r²SCAN+D4 predicts that a sheet of In2SeS in R3m (1 layer) has a ΔE_f of -0.7 eV/atom.